PBEsol run on rhombohedral ordered InP₀.₅Sb₀.₅ (space group R3m), +1.6% (112̄0) biaxial strain finished: strain component in the direction normal to (112̄0) = -1.143 %